First-principles data

| crystal | symmetry | case | method | remark | result |
|---|---|---|---|---|---|
| monoclinic HfO2 | P21/c | Y on Hf's site next to interstitial H, charge +1, spin 1/2, about C1 symmetry, nucleus: Y with 7 O at 2.16 to 2.39 Å, part of the defect, 2.39 Å from the atom with the most spin | HSE | - | integrated spin magnetization in the atom's Voronoi volume -0.004 electrons; atomic s spin population ρs (PAW sphere) -0.001 electrons; l = 1 component of the spin population in the atom's PAW sphere -0.003 electrons; d-projected spin magnetization within the atom's PAW sphere -0.005 electrons |
| α-cristobalite SiO2(101) surface with 4.9 single silanol groups per nm² | - | loss peak (mostly the umbrella of CH3 bonded to Si) in the infrared difference spectrum (after less before, reacting groups only, field normal to the surface, 20 cm-1 line width) of the step O-SiMe3* + Si2Cl6 → O-Si(SiCl3)Cl2* + SiMe3Cl (earlier: SiMe3(NMe2) binds at O-H and loses NMe2 as HNMe2; SiCl3 = trichlorosilyl), 1.6 nm² cell | r²SCAN+rVV10 | not checked against measurements; the product may have lower forms | equivalent single-line IR intensity of the bleach (peak-height basis, per cell) 16 km/mol |